Simulation summary

crystal & symmetry & case & theory & remark & maximum atomic displacement in the host lattice [angstrom] \\
\hline
Ca$_6$O$_8$Ru & No. 139 & neutral vacancy on the O sublattice (5-fold site), simulation box of 30 atoms & PBEsol & - & 0.452 \\
MnCu2O5 & C2/m & neutral O vacancy (2-fold site), 32-atom cell & r2SCAN & - & 0.314 \\
Se & No. 19 & neutral Se self-interstitial, simulation box of 32 atoms & r2SCAN+D3(BJ) & - & 2.471 \\
AuSb$_2$Sn & No. 122 & neutral interstitial O atom, simulation box of 32 atoms & r2SCAN & - & 0.493 \\
Ge$_7$Se$_7$SnTe & No. 25 & neutral Se self-interstitial, simulation box of 32 atoms & r2SCAN & - & 1.171 \\
Cu6BiO8 & Fm-3m & neutral C interstitial, 30-atom cell & r2SCAN & - & 3.234 \\
MgSc$_5$Se$_6$ & No. 12 & neutral Se self-interstitial, simulation box of 36 atoms & r2SCAN & - & 0.910 \\
NbRu$_4$Ti$_3$ & No. 123 & neutral interstitial B atom, simulation box of 32 atoms & r2SCAN & - & 0.331 \\
MgIn4Ga4 & I4/mmm & neutral H interstitial, 27-atom cell & r2SCAN & - & 0.147 \\
LaN$_4$NbSr$_2$ & No. 31 & neutral vacancy on the N sublattice (site 1 of 3), simulation box of 32 atoms & HSE06 & - & 0.281 \\
RhTe6Cl3 & R-3c & neutral Cl interstitial, 40-atom cell & r2SCAN+D3(BJ) & - & 1.096 \\
NaCl-type SeY & - & neutral interstitial H atom, simulation box of 32 atoms & r2SCAN & - & 0.228 \\
Pd$_3$PtSe$_8$ & No. 12 & neutral Pt self-interstitial, simulation box of 36 atoms & r2SCAN+rVV10 & - & 2.474 \\
GaRhZr$_4$ & No. 97 & neutral interstitial O atom, simulation box of 24 atoms & r2SCAN & - & 0.098 \\
wurtz-kesterite Ag$_2$FeS$_4$Si & - & neutral Ag self-interstitial, simulation box of 32 atoms & PBEsol & - & 0.842 \\
CdSeTeZn & No. 24 & neutral Te self-interstitial, simulation box of 32 atoms & HSE06 & - & 1.544 \\
CaPt$_2$Zn & No. 12 & neutral interstitial H atom, simulation box of 36 atoms & r2SCAN & - & 0.113 \\
Cs$_3$H$_5$Mn & No. 140 & neutral interstitial Li atom, simulation box of 36 atoms & r2SCAN & - & 1.246 \\
Al$_3$PtTi$_2$ & No. 74 & neutral interstitial O atom, simulation box of 24 atoms & r2SCAN & - & 0.111 \\
FeO$_5$PZn & No. 2 & neutral vacancy on the O sublattice (site 2 of 5), simulation box of 32 atoms & r2SCAN & - & 0.722 \\
Tl2CrFeF6 & I4/mmm & neutral Fe interstitial, 30-atom cell & PBEsol & - & 0.884 \\
C$_8$Hf$_2$Mo$_3$Ta$_3$ & No. 1 & neutral vacancy on the Mo sublattice (site 1 of 3), simulation box of 32 atoms & r2SCAN & doubtful: the cells may differ in a second way, such as a distortion that only some of them made, so their differences needn't come from the stated change & 0.185 \\
Ag$_2$Al$_2$Cu$_3$ & No. 160 & neutral vacancy on the Ag sublattice (next to 9 Ag and 3 Cu), simulation box of 28 atoms & r2SCAN & - & 0.047 \\
Ca$_2$GaP$_3$Pt$_7$ & No. 119 & neutral interstitial O atom, simulation box of 26 atoms & r2SCAN & - & 1.619 \\